[r2SCAN on r2SCAN+rVV10 geometries] fluorinated m-HfO2(-111) slab with 18.3 F atoms per nm² of surface, S atom (bonded to H and C, and to Hf of the surface) of intact adsorbed EtSH, θ = 0.76 nm⁻² (remark: the surface is metastable, as it has a lower form; a bond of the surface opens): net Bader charge of the sulfur atom in the ground state = -0.05 e, Q_Bader of S (final state, incl. core-hole charge) = -0.06 e, extra electrons in the adsorbate's Bader volumes with the core hole relative to the ground state (overestimate of charge transfer) = 0.17
[r²SCAN] α-quartz silicon(IV) oxide, C-for-O substitution neighboring a S-for-O substitution, charge 0, atom: S with 1 C at 1.78 Å and 2 Si at 2.16 to 2.23 Å, part of the defect: net Bader charge on S in the ground state = -0.90 e